First-principles data

LDA predicts that tetragonal TaNbS (space group P4mm) (1/1 SL) has a density of states within about 0.4 eV of the Fermi energy of 0.558 states/eV per atom.
GGA-PBEsol gives monoclinic RbAlAs (space group C2/m) a formation energy from the elements of -0.43 eV atom⁻¹.